First-principles data

* NiPY2 (Amm2): r2SCAN single-crystal elastic constant C11 160 GPa, single-crystal elastic constant C12 62.9 GPa, single-crystal elastic constant C13 68.2 GPa, single-crystal elastic constant C22 163 GPa, single-crystal elastic constant C23 60.6 GPa, single-crystal elastic constant C33 140 GPa
* MnTa2V (P4/mmm): r2SCAN single-crystal elastic constant C33 300 GPa
* La2NiRhSn4 (Amm2): r2SCAN single-crystal elastic constant C44 19.4 GPa
* CaHf2Ir3 (P4/mmm): r2SCAN single-crystal elastic constant C11 188 GPa, single-crystal elastic constant C12 109 GPa, single-crystal elastic constant C13 118 GPa, single-crystal elastic constant C33 208 GPa, single-crystal elastic constant C44 62.0 GPa, single-crystal elastic constant C66 74.0 GPa